* a-InGaZnO4 cooled at a rate of 3 × 10¹² K/s, In atom (neighbours O at 2.05, 2.09, 2.18, 2.21 and 2.30 Å; nearest metal In at 3.32 Å; 5.6 Å from the defect) at an O vacancy (charge +1; the missing O was bonded to 2 In and 1 Zn; nearest metals In at 2.0 Å, In at 2.1 Å, Zn at 2.1 Å, Ga at 2.9 Å and Zn at 3.4 Å): DFT (r2SCAN) (remark: not checked against measurements; a learned potential made the glass; this method's Ga and In couplings were 30 to 70% too small in two measured radicals; the isotropic part lacks core polarization; this form is never the stable one in HSE06) A_iso(¹¹⁵In) 142 MHz, weakest principal hyperfine coupling to the indium-115 nucleus 139 MHz, ¹¹⁵In hyperfine coupling tensor principal component (intermediate in magnitude) 139 MHz, principal ¹¹⁵In hyperfine coupling constant of greatest magnitude 148 MHz